{"formula": "moly disilicide", "case": "[3-31]-oriented step edge on the (110) face, C11b structure, unreconstructed, one layer high, from the vicinal (5 4 -3) surface with terraces 10.2 Å wide", "xc": "PBEsol", "lowering of the step energy by relaxation (per period) [meV]": 256, "number of missing neighbours per period (within 3.13 Å, beyond the terraces')": 6, "step period [Å]": 7.82, "step height [Å]": 2.26}
{"formula": "cubic metallic rhodium", "sg": "Fm-3m", "case": "[010]-oriented step edge on the (100) face, one atomic layer in height, derived from (401) without reconstruction, steps separated by terraces of width 7.5 Å", "xc": "PBEsol", "lowering of the step energy by relaxation (per period) [meV]": 94, "number of missing neighbours per period (within 3.20 Å, beyond the terraces')": 2, "step period [Å]": 3.77, "step height [Å]": 1.89}
{"formula": "nickel disilicide", "case": "open [11-2] step on the (111) surface, C1 (fluorite), unreconstructed, vicinal plane: (132), terrace: 7.6 Å wide with a complete Si-Ni-Si top layer, step: one layer high and stoichiometric, edge: most stable in PBEsol at the centre of the chemical potential window, lowest coordination number: 5 (silicon)", "xc": "PBEsol", "lowering of the step energy by relaxation (per period) [meV]": 347, "number of missing neighbours per period (within 2.80 Å, beyond the terraces')": 4, "step period [Å]": 6.60, "step height [Å]": 3.11}
{"formula": "scandium trialuminide", "case": "densely packed, square-faceted A step on the (111) facet, L12 structure, unreconstructed, one layer high, from the vicinal (112) surface with terraces 6.7 Å wide, lowest-energy edge termination in PBEsol at midway chemical potentials, whose least coordinated atom is Sc with 7 neighbours, with 0.33 more Sc atoms per period than the crystal and its terraces would have", "xc": "PBEsol", "lowering of the step energy by relaxation (per period) [meV]": 6, "number of missing neighbours per period (within 3.46 Å, beyond the terraces')": 4, "step period [Å]": 5.76, "step height [Å]": 2.35}
{"formula": "cubic nickel monoaluminide", "sg": "Pm-3m", "case": "[010]-oriented step edge on the aluminum-terminated (100) face, unreconstructed single-layer step, vicinal (301) surface, terrace width 8.6 Å, most stable edge termination in PBEsol at mid-range chemical potentials, lowest-coordinated atom 8-fold Al, deficit of 0.5 Al atoms per period relative to bulk plus terraces", "xc": "PBEsol", "lowering of the step energy by relaxation (per period) [meV]": 88, "number of missing neighbours per period (within 2.98 Å, beyond the terraces')": 2, "step period [Å]": 2.86, "step height [Å]": 2.86}
{"formula": "cubic copper", "sg": "Fm-3m", "case": "open [11-2] step on the (111) surface, one atomic layer in height, derived from (243) without reconstruction, steps separated by terraces of width 7.6 Å", "xc": "PBEsol", "lowering of the step energy by relaxation (per period) [meV]": 84, "number of missing neighbours per period (within 3.03 Å, beyond the terraces')": 4, "step period [Å]": 4.37, "step height [Å]": 2.06}